isolated Ru atom adsorbed at the B-type ledge of Cu(111) (triangular microfacet geometry) by transition-state theory on PBEsol with r2SCAN+rVV10's prefactor (remark: the same calculation in r2SCAN+rVV10 missed its lab check on barriers; the adatom is metastable, as it's lower once it enters or rearranges the surface) => rate per path of descending the step by a hop (25 °C) 0.00062 s⁻¹, rate per path of descending the step by a hop (100 °C) 0.81 s⁻¹, rate per path of descending the step by a hop (250 °C) 2900 s⁻¹, rate per path of descending the step by a hop (400 °C) 270000 s⁻¹
lone Ru adatom at an A step (square microfacet) of Ru(0001), with Cu at every third step-edge site by transition-state theory on PBEsol (remark: the same calculation in r2SCAN+rVV10 missed its lab check on barriers; the added element's arrangement is assumed) => rate per path of descending the step by a hop (25 °C) 2e-05 s⁻¹, rate per path of descending the step by a hop (100 °C) 0.054 s⁻¹, rate per path of descending the step by a hop (250 °C) 460 s⁻¹, rate per path of descending the step by a hop (400 °C) 68000 s⁻¹